Computed values

[DFT-LDA] TaGaOCl4 in C2, sheet, 2 layers: calculated band gap = 1.8 eV
[HSE06 hybrid DFT] double perovskite Ba2YOsO6, (110) surface, 8.8 Å thick film (remark: not the ground state): density of states within about 0.2 eV of the Fermi level = 0.181 states/eV per atom, spin polarisation near the Fermi level = 47.97 %, largest spin moment on one atom = 1.291 μB
[HSE06 hybrid DFT] SrYCuSe3 in P21/m: calculated smallest direct gap = 1.613 eV
[HSE12] SrCa4S5 in C2/m, neutral Ca vacancy (VCa) (site 2 of 2), 30-atom supercell (remark: doubtful): net spin moment of the cell = 2 μB
[r2SCAN meta-GGA] Ba2ZrCrO6 in Fm-3m, In incorporated on the Cr sublattice (InCr), sublattice concentration 1/4: lattice constant a = 8.184 Å, mean distance from the doped site to its 6 nearest neighbours = 2.106 Å, change in volume per atom = 3.079 %
[DFT (PBEsol)] K3In2Br5 in I4/mmm: elastic Debye temperature = 146.6 K
[r2SCAN meta-GGA] TiRuO3 in R-3, neutral C interstitial, 40-atom cell, from the pure elements: defect formation energy = 4.0 eV
[HSE06 hybrid DFT] IrSF, Ni incorporated on the Ir sublattice (NiIr) in a sheet, sublattice concentration 1/12 (remark: doubtful): ionization energy = 5.9 eV